First-principles data

At the DFT (PBEsol) level, isolated Au_ad on Rh(111) (biaxial tension, ε = 3%) (remark: the same calculation in r2SCAN+rVV10 missed its lab check on metal adatoms) shows an adsorption energy relative to the free atom (negative = bound) of -3.448 eV.